Calculated properties

Zr2CN (P4/mmm), +3% biaxial strain in the (100) plane, other dimensions held
functional: GGA-PBEsol
lowest q = 0 optical phonon frequency ν_opt (minus sign if imaginary): 194.7 cm⁻¹